Computed values

Q: What does mBEEF give for the point defect Cd(Ag) (site 1 of 2) in AgCrS4Ti (space group P2/m, monoclinic) (on 1 of 4 sublattice sites) (remark: doubtful: it includes the strain energy of another functional's geometry)?
A: The substitution energy is -0.43 eV.

Q: What does SevenNet-0 (machine-learned potential) give for the point defect In(Cd) in CdSnTe4Zn2 (space group I-4, tetragonal) (on 1 of 4 sublattice sites)?
A: The substitution energy is 0.39 eV.

Q: What does LAK give for the point defect As(Se) in SeSn4Te3 (space group P2/c, monoclinic) (on 1 of 4 sublattice sites) (remark: doubtful: it includes the strain energy of another functional's geometry)?
A: The substitution energy is -0.05 eV.

Task: estimate the DFT (PBEsol) result for Pb substituting for In in In2GaP2Sb (space group I-4m2) (1 in 10).
Answer: substitution energy 1.23 eV

Q: What does vdW-DF2 give for the point defect Ga(Zn) in Ca2Cu4Ge3Zn (space group P-4m2, tetragonal) (on 1 of 4 sublattice sites) (remark: doubtful: it includes the strain energy of another functional's geometry)?
A: The substitution energy is -0.01 eV.

Task: estimate the DFT (r2SCAN) result for the point defect Sb(Te) (next to 1 Ag and 2 In) in AgIn5Te8 (space group P-42m, tetragonal) (on 1 of 16 sublattice sites).
Answer: substitution energy 1.17 eV

Q: What does DFT (PBEsol) give for In substituting for Mg in MgSn2 (space group R32) (1 in 8)?
A: The substitution energy is 0.16 eV.

Q: What does DFT (r2SCAN) give for Be substituting for Co in delafossite PdCoO2 (space group R-3m) (1 in 7)?
A: The substitution energy is -1.97 eV.